According to HSE06, Ga2Ge2InLu3Ni in Amm2, #38 (remark: doubtful: it includes the strain energy of another functional's geometry) has an E_form of -0.6 eV per atom. According to HSE06, the CsRbSbTl (010) surface in Imm2, #44 (slab thickness = 12.4 Å) has a calculated bandgap of 0.5 eV. At the SCAN+rVV10 level, a neutral Hf vacancy in ScHf3N4 in Pm-3m (32-atom cell, from the pure elements) (remark: doubtful: it includes the strain energy of another functional's geometry) shows a defect formation enthalpy ΔH_f of 2.8 eV. At the r²SCAN level, the H6IrLiRb2 (11-20) surface in P-3m1, #164 (slab thickness = 8.9 Å) shows an E_surf of 0.4 J m-2. According to PBEsol+DMFT, Y2Co2Zn in P4/mbm has a largest lasting magnetic moment of any d shell in the paramagnetic regime of 0.257 μ_B and a maximum instantaneous local moment of a d shell of 1.419 μ_B. According to r²SCAN, Zr substituting for Ti in TiPtPd in Pnma (1 in 8) has a DOS within ~0.4 eV of E_F of 0.586 states/eV per atom. According to PBEsol, Sc substituting for Ca in tetragonal calcium tungstate (site fraction 1/8) has a substitution energy of 1.1 eV. At the HSE06 level, Ge3Sn2 in C2/m, #12 shows a DOS within ~0.4 eV of E_F of 0.049 states/eV per atom.